| crystal | space group | method | formation energy from the elements [eV/atom] |
|---|---|---|---|
| AlGaCr4C2 | P-6m2, hexagonal | r2SCAN | -0.1 |
| TaTeS | P21/m | r²SCAN+D4 | -0.8 |
| GeSiO4 | P3_121, trigonal | r²SCANh | -2.4 |
| YCo3B2 | P6/mmm | r2SCAN | -0.4 |
| ThB12 | Fm-3m, cubic | r²SCAN+rVV10 | -0.3 |
| GaIn2P3 | I-4m2, tetragonal | r²SCAN+rVV10 | -0.4 |
| Cr3Si-type RhNb3 | - | r²SCAN+rVV10 | -0.3 |
| GdHCl2 | P6_3/mmc, hexagonal | r²SCAN+rVV10 | -2.1 |
| Ni9Sc2U | R-3m, rhombohedral | r2SCAN | -0.4 |
| Mo2K3Cl9 | P6_3/m, hexagonal | r²SCAN+U+rVV10 | -1.7 |
| Ag2InAlO4 | P-3m1 | r2SCAN | -1.6 |
| BeZn3Te4 | P-43m, cubic | r²SCAN+rVV10 | -0.5 |
| GaAl4Sb5 | Imm2 | r2SCAN | -0.3 |
| shandite Sn2Ni3S2 | - | r²SCANh | -0.4 |
| GaMgAgSe3 | P2_1, monoclinic | HSE06 | -0.9 |
| Al3Pd2Ho | P6/mmm, hexagonal | r2SCAN | -0.9 |